| Compound | Symmetry | Functional | Formation energy [eV/atom] |
|---|---|---|---|
| strontium calcium iridium oxide (SrCa5Ir2O12) | P1 | r2SCAN | -2.3 |